Calculated properties

| Formula | Space group | Case | Method | Remark | Result | expt. |
|---|---|---|---|---|---|---|
| Ge₂ZrSiO₆ | Amm2 | - | PBE | - | direction-averaged hole mass m_h (harmonic mean) 0.968 m_e | - |
| ordered Ba₀.₅Ca₀.₅MgZn | Amm2 | ε_biax = +2% in the (100) plane | MACE-MPA-0 (machine-learned potential) | - | average volume per atom 27.0 Å3/atom | - |
| Bi2CoAlO6 | Pmm2 | - | rev-vdW-DF2 | not the ground state | unit-cell edge length a 3.682 Å; length of lattice vector b 7.381 Å; lattice parameter c 4.687 Å; crystal density 7.821 g/cm^3; mean distance to the closest neighbouring atom 1.931 Å; min. Bi–1NN distance 2.288 Å | - |
| TmVO4 | I41/amd | - | r²SCAN | - | largest on-site spin moment 1.912 μB | - |
| ordered In₀.₅Ga₀.₅Se₀.₇₅Te₀.₂₅ | - | two-dimensional crystal, biaxial in-plane strain ε = +1.5% | PBE | - | computed electronic band gap 1.16 eV | - |
| TiAl | P4/nmm | - | PET-OMat-S (machine-learned potential) | - | formation energy per atom -0.19 eV/atom | TiAl (P4/mmm): formation enthalpy = -73 kJ/mol (from fcc Al and alpha-Ti) |
| Hg3S2Se | C2 | - | PBE+D3 | - | electron band mass 0.54 m_e | - |
| IrCo5 | C2/m | +1.5% uniaxial strain along [100], other dimensions held | PBEsol | - | net magnetic moment μ 1.37 Bohr magnetons per atom | - |